{"formula": "PbTiO2Te", "sg": "P4mm", "xc": "SevenNet-l3i5 (machine-learned potential)", "lowest ω_opt(Γ) (< 0 if imaginary) [cm^-1]": 52.98}
{"formula": "cubic ZnS", "xc": "DFT (PBEsol)", "ρ [g/cm^3]": 4.213, "mean distance to the closest neighbouring atom [angstrom]": 2.319, "unit cell dimension a [angstrom]": 5.356, "d_min(Zn–any atom) [angstrom]": 2.319, "experimental value": "density = 4.09 g/cm³ (α, cubic, 293 K), a = 5.42 Å (β)"}
{"formula": "intermetallic La₃Sn", "sg": "Pm-3m", "xc": "PET-OMat-S (machine-learned potential)", "lowest ω_opt(Γ) (< 0 if imaginary) [cm^-1]": 70.53}
{"formula": "Sn₂GeSi₃N₈", "sg": "C2", "case": "(001) in-plane biaxial strain of +1.6%", "xc": "DFT (PBE)", "maximum first-shell N–neighbour separation r_max [angstrom]": 2.066, "strain along the (001) plane normal [%]": -0.997}